We ran r²SCAN on cubic ScAgZn₂ (1 1 0) in F4̄3m, No. 216 (thickness t = 4.5 Å) and found that its theoretical VBM–CBM gap is 0.00 eV. We ran MS2 on a neutral O vacancy in HfGeO4 in C2/c (24-atom cell, from the pure elements) (remark: doubtful: it includes the strain energy of another functional's geometry) and found that its defect formation energy is 4.46 eV.